Simulation summary

Q: What does derived from HSE06, and from the study of self-trapping (r²SCAN+rVV10, with the carrier's self-interaction removed), with any spin-orbit correction give for LiHfON in I4_1md, tetragonal?
A: The theoretical separation of the self-trapped hole level from the CBM (any SOC correction included in the gap) is 2.88 eV.

Task: estimate the G0W0 from r²SCAN result for LiScSi2O6 clinopyroxene in C2/c, monoclinic.
Answer: theoretical G0W0 band gap 8.92 eV

Q: What does DD-RSH-CAM with spin-orbit coupling give for Rb6CdO4 in P63mc?
A: The theoretical band gap Eg is 4.31 eV.

Task: estimate the r2SCAN result for ZrNbO4F in P222_1, orthorhombic.
Answer: cell volume per atom 13.3 A^3/atom

Task: estimate the r2SCAN result for SrMgF4 in P2_1, monoclinic.
Answer: enthalpy of formation -4.02 eV/atom

Task: estimate the r2SCAN result for Ba3Ta6Si4O26 in P-62m, hexagonal.
Answer: incompressibility 112 GPa

Task: estimate the HSE06 result for ordered Cd0.8Zn0.2S in I-4, tetragonal.
Answer: enthalpy of formation -0.81 eV/atom

Q: What does r²SCAN+rVV10 give for Ag2HgGeTe4 in I-4?
A: The volumetric mass density is 6.53 g/cm³, the decomposition energy (negative if stable) is 5 meV atom⁻¹ and the cohesive energy Ec is 2.72 eV/atom.

Task: estimate the r²SCAN+rVV10 result for Pd4Ag7Au in P1, triclinic.
Answer: net spin moment 0.00 μB per atom

Task: estimate the r²SCAN+rVV10 result for GaAl2As3 in Cc, monoclinic.
Answer: net spin moment 0.00 μB per atom

Task: estimate the r2SCAN result for beta-DyAl3 in R-3m.
Answer: incompressibility 82 GPa

Task: estimate the r2SCAN result for HfNb2C2N in Immm, orthorhombic.
Answer: volumetric mass density 9.70 g/cm³, cohesive energy Ec 7.58 eV/atom and DOS at the Fermi level 0.319 per eV per atom